Computed values

With LDA + Kubo-Greenwood on PBEsol geometries, we obtain for amorphous RhSi (melt-quenched, atoms at rest) (remark: the same calculation in r2SCAN missed its lab check on glasses; the true value may be far higher, owing to localization; not fully relaxed; a learned potential made the glass) a ρ(T → 0) of 309 μΩ-cm.
With PBEsol + Kubo-Greenwood, we obtain for antisite mixing between the sublattices of palladium monosilicide [Pnma] (long-range order parameter 0.75, where 1 is ordered and 0 random, atoms at rest, averaged over directions) (remark: not checked against measurements; a cell changed shape, which a film might not allow) a residual (zero-temperature) resistivity of 143 μΩ-cm.
With LDA + Kubo-Greenwood on PBEsol geometries, we obtain for randomly placed N vacancies in Ta2N [P-3m1] (3.0 per 100 lattice sites, or 9% of the N sites, atoms at rest, averaged over directions) (remark: not checked against measurements; over 15% unsure, as the sampled cells differ) a residual (zero-temperature) resistivity of 49.8 μΩ-cm and a residual resistivity per unit defect concentration of 16 μΩ cm per % of sites.
Calculations on random vacancies on the Cu sublattice of copper dialuminide [I4/mcm] (2.9 per 100 lattice sites, or 9% of the Cu sites, atoms at rest, averaged over directions) with LDA + Kubo-Greenwood on PBEsol geometries (remark: not checked against measurements; over 15% unsure, as the sampled cells differ; the extrapolation to zero broadening is over 20% unsure) yield a residual (zero-temperature) resistivity of 5.2 μΩ-cm and a residual resistivity per unit defect concentration of 1.8 μΩ cm per % of sites.
Calculations on randomly placed Cu atoms on Al sites in Cu3Al [Pmmn] (6.2 per 100 lattice sites, or 25% of the Al sites, atoms at rest, averaged over directions) with r2SCAN + Kubo-Greenwood on PBEsol geometries (remark: not checked against measurements) yield a residual (zero-temperature) resistivity of 7.5 μΩ-cm and a residual resistivity per unit defect concentration of 1.2 μΩ cm per % of sites.
With LDA + Kubo-Greenwood on PBEsol geometries, we obtain for randomly placed Ti vacancies in TiSi2 [Cmcm] (6.1 per 100 lattice sites, or 18% of the Ti sites, atoms at rest, averaged over directions) (remark: not checked against measurements) a residual (zero-temperature) resistivity of 166 μΩ-cm and a residual resistivity per unit defect concentration of 27 μΩ cm per % of sites.
With r2SCAN + Kubo-Greenwood on PBEsol geometries, we obtain for antisite mixing between the sublattices of IrAl [Pm-3m] (long-range order parameter 0.00, where 1 is ordered and 0 random, atoms at rest, averaged over directions) (remark: not checked against measurements; the lattice partly rebuilt itself on relaxing; a cell changed shape, which a film might not allow) a residual (zero-temperature) resistivity of 237 μΩ-cm.
Calculations on randomly placed O atoms on N sites in TiN [Fm-3m] (2.9 per 100 lattice sites, or 6% of the N sites, atoms at rest, averaged over directions) with PBEsol + Kubo-Greenwood (remark: not checked against measurements) yield a residual (zero-temperature) resistivity of 13.6 μΩ-cm and a residual resistivity per unit defect concentration of 4.7 μΩ cm per % of sites.
Calculations on a-Mo65Al35 (melt-quenched, atoms at rest) with PBEsol + Kubo-Greenwood (remark: the same calculation in r2SCAN missed its lab check on glasses; a learned potential made the glass) yield a ρ(T → 0) of 153 μΩ-cm.
Calculations on P randomly substituted for Si in nickel monosilicide [Pnma] (3.1 per 100 lattice sites, or 6% of the Si sites, atoms at rest, averaged over directions) with PBEsol + Kubo-Greenwood (remark: not checked against measurements; the extrapolation to zero broadening is over 20% unsure) yield a residual (zero-temperature) resistivity of 7.1 μΩ-cm and a residual resistivity per unit defect concentration of 2.3 μΩ cm per % of sites.
With r2SCAN + Kubo-Greenwood on PBEsol geometries, we obtain for Al randomly substituted for Ni in Ni2Al3 [P-3m1] (3.0 per 100 lattice sites, or 8% of the Ni sites, atoms at rest, averaged over directions) (remark: not checked against measurements; the extrapolation to zero broadening is over 20% unsure) a residual (zero-temperature) resistivity of 16.1 μΩ-cm and a residual resistivity per unit defect concentration of 5.4 μΩ cm per % of sites.
With r2SCAN + Kubo-Greenwood on PBEsol geometries, we obtain for randomly placed Mo vacancies in Mo3Al [Pm-3n] (3.1 per 100 lattice sites, or 4% of the Mo sites, atoms at rest, averaged over directions) (remark: not checked against measurements) a residual (zero-temperature) resistivity of 136 μΩ-cm and a residual resistivity per unit defect concentration of 44 μΩ cm per % of sites.
Calculations on antisite mixing between the sublattices of pentatungsten trisilicide [I4/mcm] (long-range order parameter 0.76, where 1 is ordered and 0 random, atoms at rest, averaged over directions) with PBEsol + Kubo-Greenwood (remark: not checked against measurements; spin-orbit coupling, which is left out, would probably raise it) yield a residual (zero-temperature) resistivity of 147 μΩ-cm.
Calculations on antisite mixing between the sublattices of vanadium disilicide [P6_222] (long-range order parameter 0.90, where 1 is ordered and 0 random, atoms at rest, averaged over directions) with r2SCAN + Kubo-Greenwood on PBEsol geometries (remark: not checked against measurements; the host has few or slow carriers, so it may be off severalfold) yield a residual (zero-temperature) resistivity of 152 μΩ-cm.
Calculations on antisite mixing between the sublattices of trimolybdenum silicide [Pm-3n] (long-range order parameter 0.75, where 1 is ordered and 0 random, atoms at rest, averaged over directions) with r2SCAN + Kubo-Greenwood on PBEsol geometries (remark: not checked against measurements) yield a residual (zero-temperature) resistivity of 99.6 μΩ-cm.
With PBEsol + Kubo-Greenwood, we obtain for Pt randomly substituted for Si in platinum monosilicide [Pnma] (3.0 per 100 lattice sites, or 6% of the Si sites, atoms at rest, averaged over directions) (remark: not checked against measurements; the perfect host distorts too; part may come from the host's own distortion) a residual (zero-temperature) resistivity of 47.0 μΩ-cm and a residual resistivity per unit defect concentration of 16 μΩ cm per % of sites.